DFT results

crystal; case; functional; closest Si(ads)–Ru(surf) contact [angstrom]; shortest bond from adsorbate Si to surface Si [angstrom]; closest H(ads)–Ru(surf) contact [angstrom]; length of the longest Si-H bond within the adsorbed species [angstrom]; d(Si–Cl) in the adsorbate [angstrom]
SiH2Cl adsorbed on Ru/Si-terminated CsCl-type RuSi(110) precovered with 2.1 tmm per nm²; 0.97 nm² cell, tmm: trimethylenemethane; rev-vdW-DF2; 2.36; 2.85; 1.70; 1.79; 2.12